| crystal | case | functional | remark | result |
|---|---|---|---|---|
| monoclinic ZrO2 | Sn_{Zr}, overall spin moment 1 μB when the defect charge is -1, 0 μB when it is -2 | HSE06 + one-dimensional multiphonon theory | one charge is never the lowest (negative U); such values missed their lab check badly, and real capture can be far faster | direct non-radiative multiphonon capture cross-section for electrons at 300 K, defect initially in charge state -1 5.4e-16 cm²; direct non-radiative multiphonon capture cross-section for electrons at 150 K, defect initially in charge state -1 1.5e-16 cm²; direct non-radiative multiphonon capture cross-section for electrons at 450 K, defect initially in charge state -1 9.1e-16 cm²; Cn (300 K, direct multiphonon capture, defect charge q = -1 before capture) 3.6e-09 cm³/s; thermal activation energy of σn near 300 K, electron capture at q = -1 0.04 eV |
| amorphous Ga-Zn oxide (Ga:Zn = 1:2) | O atom (bonded to 1 Ga and 3 Zn; 3.43 Å from the defect) at an O vacancy with one H 2.4 Å away (charge -1; as H on metal; the missing O was bonded to 1 Ga and 3 Zn; the metals nearest to the vacant site are Zn at 1.6 Å, Ga at 1.8 Å, Zn at 2.0 Å, Zn at 2.5 Å and Zn at 3.5 Å) | HSE06 on r2SCAN geometries | such values missed their lab check; a learned potential made the glass; metals trap two of the electrons, and in HSE06 such forms are almost never as stable as charge +1 | ¹⁷O quadrupolar coupling constant C_Q -3.43 MHz |